First-principles data

Formula, Symmetry, Method, Maximum on-site magnetic moment [Bohr magnetons], Spontaneous magnetization [T], Spin polarization ratio at the Fermi energy (absolute value) [%], Energy change from FM to the most stable non-FM ordering [meV per magnetic atom]
MnCo, P4/nmm, r²SCAN, 3.48, 0.00, 0.00, -121
titanium monoantimonide, Fm-3m, r²SCAN, 0.76, 0.00, 0.00, -39